Simulation summary

crystal & space group & system & functional & remark & result \\
\hline
amorphous InGaZnO4 (cooled at 3 K/ps) & - & O atom (of a hydroxyl; neighbours Ga at 2.04 Å (which has 5 O), Zn at 2.16 Å (5 O), In at 2.18 Å (6 O); H at 1.001 Å; 1.0 Å from the defect) at interstitial H (charge +1; as a hydroxyl; nearest metals Zn at 2.3 Å, Ga at 2.4 Å, Zn at 2.4 Å, In at 2.6 Å and Zn at 2.7 Å) & LAK ΔSCF on r2SCAN geometries & a learned potential made the glass; without the cell's charged background, about 0.2 eV higher per unit of positive charge & core-level O 1s binding-energy shift (relative to its element's mean in the defect-free film) 0.96 eV \\
Mo2N (fcc metal with ordered N in half of its octahedral holes)(001) / bcc W(110) junction & - & listed bottom to top, common cell with 3:8 surface unit cells, peak strain 2.7%, successive crystals' close-packed directions rotated 8° & RPBE & the same calculation in r2SCAN missed its lab check; an idealized interface & work of adhesion (between the lower Mo2N and the upper W) 3.40 J/m² \\
zinc oxide & - & Mn$_\text{Zn}$ & DD-RSH-CAM & this method missed its lab check on levels & zero phonon line (electron capture at charge +1) 2.31 eV; relaxation energy (electron capture at charge +1) 1.41 eV; mean phonon energy (electron capture at charge +1) 74 meV; lower bound on the Huang Rhys factor (electron capture at charge +1) 19.0; classical barrier to nonradiative capture (electron capture at charge +1) 0.14 eV; emission peak if radiative (electron capture at charge +1) 0.90 eV \\
SiF2CH3 adsorbed on Ni/Si-terminated NiSi(010) (axes b < a < c) & - & - & optB88-vdW//rev-vdW-DF2 & the same calculation in rev-vdW-DF2 missed its lab check & formation energy (against CH4(g), SiH4(g), HF(g) and H2(g)) -3.28 eV \\
substitutional tantalum impurity on a host site 2.2 Å below the stepped (211) face of iridium & - & - & BEEF-vdW on rescaled rev-vdW-DF2 geometries & the same calculation in rev-vdW-DF2 missed its lab check on pure metals & substitution energy (Ta taken from solid Ta, Ir returned to solid Ir) -2.46 eV; segregation energy (from the like site 4.6 Å deep, negative if this site is favored) -0.48 eV \\
C-type scandium oxide & - & F$_\text{O}$ & DD-RSH-CAM & a charge may not be stable; this method missed its lab check on levels & emission width at 300 K (hole capture at charge 0) 0.74 eV \\
Al solute at the (10$\bar{1}$1)[1$\bar{2}$10] STGB in hcp Ru & - & substitutional at Ru site, 2.53 solute atoms/nm² & PBEsol + Landauer transport & the same calculation in r2SCAN missed its lab check on pure metals' clean boundaries; may not be converged & specific resistance added to the clean boundary's 0.285 fΩ m²; specific resistance 0.568 fΩ m²; mean electron reflection probability 47.9 %; Landauer conductance per area 0.8421 ×10¹⁵ S/m² \\
Y-doped wurtzite AlN with Y on 16.7% of cation sites & - & 0 GPa, Al$_{40}$Y$_{8}$N$_{48}$ quasirandom supercell, single configuration & r2SCAN+rVV10 & - & volume per cation site 22.84 Å³; c/a ratio 1.574; mean internal parameter u 0.3868 \\
aqueous cleavage of the Ga-O bond of Ga(OH)2(H2O)-OIn(OH)2(H2O) (a cluster model of an oxide of In, Ga, Zn or Sn, such as IGZO or ITO) by HF with H3O⁺ & - & 3 more waters included explicitly, 1 mol dm⁻³ etchant with its components already associated, metal first takes up the new ligand & PBE0-D3(BJ)/SMD//B3LYP-D4 & this method missed its lab check; the change with temperature is unreliable; the metal has fewer neighbors than in many solids, so may react far more easily than its film; the metal may hold too few waters; ωB97M-V's barriers on metals are below measured ones; forms with a further bridge, which can be much lower, were left out & log10 of the Eyring rate per bond in s⁻¹ (80 °C, 1 mol/L of preassociated etchant) 5.7 \\
gas-phase dissociative electron attachment e⁻ + SiF2(OiPr) → SiF(OiPr)⁻ + F & - & - & ωB97M-V//ωB97X-D3(BJ) & not checked against measurements & thermochemical threshold energy at 0 K 4.40 eV \\
a-Si$_{3}$N$_{4}$ with an areal density of 4.3 per nm² for NH$_{2}$ and 4.3 per nm² for NH & - & HfCl4 adsorbed on a full inhibitor layer of methanesulfonic acid (bound by MeSO3H + NH2* → CH3SO3* + NH3; 3.4 per nm²), less one molecule per cell,, lateral cell area 1.16 nm², under 10 Pa of gas & transition-state theory on optB88-vdW//r2SCAN+rVV10 & not checked against measurements; a better pose may have been missed; one patch of a glass that a learned potential made; the slab has a lower form; with estimated vibrations & log10 of the equilibrium fractional coverage by the intact molecule, ignoring reactions (250 °C) -1.7 \\
tetragonal Hf$_{0.5}$Zr$_{0.5}$O$_{2}$:Ge,Ti (P42/nmc, 6.25% Ge and 6.25% Ti relative to all cations) & - & 0 GPa, Hf$_{14}$Zr$_{14}$Ge$_{2}$Ti$_{2}$O$_{64}$ quasirandom supercell, single configuration & PBEsol & not checked against measurements; the tetragonal cell is distorted, and is tetragonal only on average & shortest edge of the pseudocubic cell 5.031 Å; middle edge of the pseudocubic cell 5.037 Å; longest edge of the pseudocubic cell 5.205 Å \\
B-doped wurtzite AlN with B on 8.33% of cation sites & - & (0001) thin film under -1% biaxial strain, one quasirandom Al$_{44}$B$_{4}$N$_{48}$ supercell & LDA & the same calculation in r2SCAN+rVV10 missed its lab check & optical permittivity perpendicular to c 4.50; optical permittivity along c 4.74 \\
isolated neutral As–Cd atom pair & - & lowest electronic state found, classical scattering, repulsive part of the potential, vs. center-of-mass energy & scalar-relativistic LDA & not checked against measurements & momentum-transfer cross section (at 100 eV) 4.49 Å²; momentum-transfer cross section (at 300 eV) 2.92 Å²; momentum-transfer cross section (at 1000 eV) 1.62 Å²; momentum-transfer cross section (at 3000 eV) 0.849 Å² \\
monoclinic zirconia & P2$_{1}$/c, no. 14 & (V$_\text{O}$ + C$_\text{O}$) complex, charge -1, spin 1/2, on the O site with 4 Zr at a mean 2.21 Å and the O site with 3 Zr at a mean 2.09 Å, about C1 symmetry, nucleus: Zr with 5 O at 2.07 to 2.32 Å and 1 C at 2.10 Å, 3.47 Å from the atom with the most spin & DD-PBE0 on HSE06 geometries & - & net spin on the atom (in its Voronoi cell) 0.165 electrons \\
amorphous In-Zn oxide (In:Zn = 1:3) & - & Zn atom (bonded to 4 O and 1 H; to 4 O without the defect; 1.73 Å from the defect) at interstitial H (charge -1; as H on metal; nearest metals Zn at 1.7 Å, Zn at 1.7 Å, Zn at 2.6 Å, In at 3.0 Å and Zn at 3.1 Å) & r²SCAN & such values missed their lab check; a learned potential made the glass; usually not the lowest form at this charge; includes a lasting rearrangement of the glass & quadrupole coupling C_Q of ⁶⁷Zn 18.2 MHz; field-gradient asymmetry η 0.50 \\